Computed values

Crystal; Space group; Theory; Result
Cs2RbVO4 (cesium rubidium vanadium oxide); P21/m; DFT (r2SCAN); "effective mass of holes in the b direction 17 m_e; mh at 12° to the (001) plane normal 26 m_e"
Y-Pt-Cu-Ga compound Y2PtCuGa4; Amm2; DFT (r2SCAN); N(EF) including spin-orbit coupling 0.27 per eV per atom
LaMg2PtSi (lanthanum magnesium platinum silicide); I4mm; DFT (r2SCAN); "Pt–Si nearest-neighbor distance 2.42 Å; Mg–Pt nearest-neighbor distance 2.70 Å; La–Si nearest-neighbor distance 3.22 Å"
AgIBr; P-1; r²SCAN+rVV10; "Vzz at the Ag nucleus 4.04 ×10²¹ V/m²; EFG asymmetry (Ag) 0.58; Vzz at the I nucleus 119 ×10²¹ V/m²; EFG asymmetry (I) 0.20; size of the I NMR quadrupolar coupling CQ 1980 MHz; highest I NQR frequency 589 MHz"
PuNpO6Br2; C2/m; r²SCAN+U; "Pu–O nearest-neighbor distance 1.72 Å; Np–O nearest-neighbor distance 1.87 Å; nearest-neighbour spacing d(Br–Br) 2.85 Å"
Y2Ir5GaB2 (yttrium iridium gallium boride); P4/mbm; DFT (r2SCAN); "N_4d(EF) of Y in states/(eV·Y atom) 0.17; N_5d(EF) of Ir in states/(eV·Ir atom) 0.24; N_4s(EF) of Ga in states/(eV·Ga atom) 0.015; N_4p(EF) of Ga in states/(eV·Ga atom) 0.068; N_2p(EF) of B in states/(eV·B atom) 0.081"
MgCoF4 (magnesium cobalt fluoride); I41md; r²SCAN+U; "Néel temperature 5.3 K; MFA critical temperature Tc 12 K; ΘCW -19 K; magnon energy bandwidth 2.1 meV; spin-wave velocity along the fastest direction 0.63 km s⁻¹"
NaCuSc2Se4; Cmcm; hybrid DFT (HSE06); "computed direct band gap 1.60 eV; computed electronic band gap Eg with SOC included 1.35 eV"